Simulation summary

tetragonal AgCaTeF (P4/nmm, no. 129), +1% uniaxial strain along [001] / TASK (remark: doubtful) / hole effective mass (harmonic mean over directions) 0.593 mₑ
trigonal Mn3Ti9CN2 (P-3m1, no. 164) / r²SCAN / net magnetic moment μ 0.54 μB per atom